Computed values

rutile titania, biaxially strained by -1.5% in the (001) plane by SevenNet-l3i5 (machine-learned potential) -> minimum optical phonon frequency ω$_{min}$ at the Γ point (imaginary modes negative) -135.7 cm-1
ZnCNi$_3$ (space group Pm-3m) by PBEsol -> minimum optical phonon frequency ω$_{min}$ at the Γ point (imaginary modes negative) 148.4 cm-1
SnPtS$_4$ (space group P2/m) by LDA -> minimum optical phonon frequency ω$_{min}$ at the Γ point (imaginary modes negative) 104.1 cm-1
Si3C2Ge (space group P63mc) by PET-OMat-S (machine-learned potential) -> minimum optical phonon frequency ω$_{min}$ at the Γ point (imaginary modes negative) 51.96 cm-1
ordered Hf$_{0.5}$Ti$_{0.5}$N (space group P4/mmm), constrained to the HfZrN$_2$ lattice by PBE -> minimum optical phonon frequency ω$_{min}$ at the Γ point (imaginary modes negative) 161.7 cm-1
ordered Sn$_{0.125}$Si$_{0.875}$ (space group P-43m), biaxially strained by +1% in the (001) plane by AM05 -> minimum optical phonon frequency ω$_{min}$ at the Γ point (imaginary modes negative) 94.48 cm-1
TiAlP$_2$ (space group P-4m2) by SevenNet-l3i5 (machine-learned potential) -> minimum optical phonon frequency ω$_{min}$ at the Γ point (imaginary modes negative) 115.4 cm-1
hcp tin (space group P6$_3$/mmc) by PET-OMat-S (machine-learned potential) -> minimum optical phonon frequency ω$_{min}$ at the Γ point (imaginary modes negative) 15.78 cm-1